When C [R-3m, #166] is calculated with r2SCAN+rVV10, the unit-cell edge length a is 2.457 Å, the lattice parameter c is 20.57 Å, the theoretical density is 2.225 g/cm³, the average nearest-neighbor distance is 1.419 Å and the mean interlayer spacing ⟨d⟩ is 3.428 Å. Experimentally, C (phase not stated) has a density of 2266 kg/m³.
We ran vdW-DF-cx on a neutral oxygen-site vacancy (site 2 of 2) in ScSi2TaO8 [I-4m2, #119] (supercell size: 36 atoms, reference: pure elements) (remark: doubtful: it includes the strain energy of another functional's geometry) and found that its formation enthalpy is 5.49 eV.